First-principles data

Task: estimate the HSE06 result for a Nb substitutional on Si in MgSiO3 post-perovskite (1 in 12).
Answer: calculated maximum bandgap in the neighbourhood of the Fermi energy 2.617 eV, calculated energy separation between the highest filled and lowest empty states 2.434 eV and net spin magnetisation per cell 1 μ_B
In the lab, undoped MgSiO3 (enstatite, Pbca) shows a band gap of 8.8 eV (300 K, normal-incidence specular reflectance).

Task: estimate the LDA result for a neutral C self-interstitial in Si4CGe3 (C2, no. 5) (64-atom cell, from the pure elements) (remark: doubtful: it includes the strain energy of another functional's geometry).
Answer: formation enthalpy 2.63 eV

Task: estimate the PBEsol result for Mn2Zr2CGe2 (I4/mmm, no. 139).
Answer: N(E) within ~0.2 eV of EF 0.644 states/eV per atom, spin polarization ratio near the Fermi energy -12.94 %, isotropic shear modulus μ (Hill approximation) 105.7 GPa, Hill-averaged Young's modulus 264.7 GPa, elastic tensor component C11 348.4 GPa and elastic tensor component C12 141.3 GPa

Task: estimate the r²SCAN result for the MgZrNi2 (110) surface (Fm-3m, no. 225) (6.6 Å film).
Answer: surface energy 1.61 J m⁻²